- Y2Ni3ZnGe4 (space group P-4m2), at 8 GPa: MACE-MPA-0 (machine-learned potential) volume 15.7 Å^3/atom
- Hf2Fe2Zn (space group Immm): SevenNet-l3i5 (machine-learned potential) volume 15.7 Å^3/atom
- Rh2CoSi (space group I4/mmm): DFT-LDA volume 12.0 Å^3/atom
- TiSiP (space group P4/nmm): DFT (PBEsol) volume 14.4 Å^3/atom
- Fe2Co3Ni2 (space group R3m): SevenNet-0 (machine-learned potential) volume 10.3 Å^3/atom
- Si5GeC4 (space group Imm2), -1% uniaxial strain along [100]: r2SCAN meta-GGA volume 11.8 Å^3/atom
- Y2In4O9 (space group Cm), +1% biaxial strain parallel to (001): r2SCAN meta-GGA volume 13.0 Å^3/atom
- SrAu2BiF8 (space group P-1): DFT (PBEsol) volume 16.1 Å^3/atom
- RbAg3Br6 (space group Cmmm): DFT (PBEsol) volume 29.6 Å^3/atom
- La5As4Sb (space group I4/mmm), -0.75% biaxial strain in the (001) plane: SG4 volume 29.0 Å^3/atom
- Bi2Ir2O7 (space group Fd-3m), +1.5% biaxial strain in the (111) plane: r2SCAN meta-GGA volume 12.9 Å^3/atom
- Al4BP5 (space group I-4m2): HSE06 hybrid DFT volume 18.5 Å^3/atom
- Ti3C2N (space group Immm), at a pressure of 9 GPa: r2SCAN meta-GGA volume 9.6 Å^3/atom
- Sc2Bi2TeSe (space group P4mm): PET-OMAD-S (machine-learned potential) volume 25.3 Å^3/atom
- La5AgS8 (space group I-4), +0.8% biaxial strain parallel to (100): HSE06 hybrid DFT volume 23.7 Å^3/atom
- FeAl4 (space group I4/m): HSE06 hybrid DFT volume 13.8 Å^3/atom